Calculated properties

Calculations on In$_\text{Si}$-Fe$_\text{i}$ in diamond cubic silicon (charge +1, spin 2, about Cs symmetry, nucleus: Si with 4 Si at 2.36 to 2.41 Å and 1 Fe at 2.83 Å, 2.83 Å from the atom with the most spin) with PBEsol on HSE06 geometries (remark: another electronic state than HSE06's; not a gapped ground state in this method) yield a ∫(ρ↑ − ρ↓) dV over the atom's Voronoi cell of 0.002 electrons. With transition-state theory on optB88-vdW//r2SCAN+rVV10, we obtain for the reaction butanal → C4H7O* + H* (as an enolate) on native copper oxide modeled as Cu$_{2}$O(100) with 5.6 bridging OH nm⁻² (1.43 nm² cell, gas at 10 Pa) (remark: r2SCAN+rVV10 missed its lab check on sticking probabilities; a lower path may exist; with estimated vibrations) a log10 of the surface reaction rate constant relative to the adsorbed state, k in s⁻¹, T = 250 °C of -3.3. Calculations on a surface Ir atom (bonded to 9 Ir, and to N and Si of the adsorbate; level with the adsorbate-free surface's top heavy atom) beside reacted trisilylamine (split into H3NSi3 (on Ir) and 6 × H (on Ir)) on clean (111) surface of iridium (coverage 0.98 per nm²) with PBEsol ΔSCF on r2SCAN+rVV10 geometries (remark: its lab check passed, but had no case like this; other products may be lower) yield an Ir 4f7/2 binding energy (referenced to the Fermi level, calibrated to one measured line) of 60.78 eV and a ΔE$_{B}$(Ir 4f7/2) relative to the substrate line of -0.03 eV. With optB86b-vdW on r2SCAN geometries, we obtain for Ru migration by the interstitial mechanism in TiC (Fm-3m) (remark: not checked against measurements) a migration barrier in all three dimensions of 1.24 eV and a formation energy of the highest transition state for Ru migration, referenced to bulk Ru of 8.97 eV. With r2SCAN+rVV10//rev-vdW-DF2, we obtain for SiH$_{3}$Cl* on TiSi$_{2}$(131) (C54 phase, Si/Ti termination, cell with a < b < c) (remark: the same calculation in rev-vdW-DF2 missed its lab check; some starts fell apart, so it may be short-lived) a chemisorption or physisorption energy (negative if bound) of -1.61 eV and a formation energy referenced to gas-phase SiH$_{4}$, HCl and H$_{2}$ of -2.40 eV. Calculations on a lone Mo adatom on Mo(110) capped with one pseudomorphic W monolayer with transition-state theory on r2SCAN+rVV10 (remark: not checked against measurements; the added element's arrangement is assumed) yield a per-path rate constant for hopping in the lowest-barrier direction at 25 °C of 0.18 s⁻¹, a per-path rate constant for hopping in the lowest-barrier direction at 100 °C of 75 s⁻¹, a per-path rate constant for hopping in the lowest-barrier direction at 250 °C of 73000 s⁻¹ and a per-path rate constant for hopping in the lowest-barrier direction at 400 °C of 3.3e+06 s⁻¹. With r2SCAN+rVV10, we obtain for a free-standing (110) film of 10 cation layers cut from zinc blende (F-43m) GaN (indexed on a 4.5 × 4.5 × 4.5 Å cell, bare) (remark: the same calculation in HSE06 missed its lab check; the k-mesh can miss a band edge) a bulk-referenced ionization potential (average of the two surfaces) of 6.13 eV. With optB88-vdW//rev-vdW-DF2, we obtain for CH3CO adsorbed on Al-terminated RuAl(100) (remark: the same calculation in rev-vdW-DF2 missed its lab check) a formation energy referenced to gas-phase CH$_{4}$, H$_{2}$O and H$_{2}$ of 1.29 eV.